Computed values

Sr2ZrPbO6 in #225 by DFT-PBEsol => G_H 68.13 GPa, Hill Young's modulus E_H 176.8 GPa, C11 280.7 GPa, C12 77.98 GPa, C44 51.96 GPa